According to DFT-r2SCAN, CaMnSiS4 [I-4] has an energy of formation of -1.32 eV per atom.
According to HSE06+D3, BiSbS$_3$ [Pnma, No. 62] has an energy of formation of -0.37 eV per atom.
According to DFT-r2SCAN, TiRhBi [F-43m] has an energy of formation of -0.60 eV per atom.
At the r2SCAN+rVV10 level, Sr$_2$Na$_2$N [P$\bar{3}$m1, No. 164] shows an energy of formation of -0.42 eV per atom.
At the r2SCAN+U level, Sn$_3$Ti$_5$O$_{16}$ [P$\bar{4}$m2, No. 115] shows an energy of formation of -2.75 eV per atom.
At the r2SCAN+U level, Sc2WO6 [P42/mnm] shows an energy of formation of -3.20 eV per atom.
According to DFT-HSE06, MnMgLaH$_6$ [F$\bar{4}$3m, No. 216] has an energy of formation of -0.34 eV per atom.
At the r2SCAN+U level, CuMgO2 [Cmme] shows an energy of formation of -1.90 eV per atom.
At the r2SCAN+U level, FeMoO3 [R-3] shows an energy of formation of -1.81 eV per atom.
At the rev-vdW-DF2 level, TaInS$_2$ [P6$_3$/mmc, No. 194] shows an energy of formation of -0.93 eV per atom.
At the r2SCAN+rVV10 level, Mn$_2$KHTe$_2$ [P4/mmm, No. 123] shows an energy of formation of -0.65 eV per atom.
At the DFT-PBEsol level, ScZr4AlSi2N [C2/m] shows an energy of formation of -1.02 eV per atom.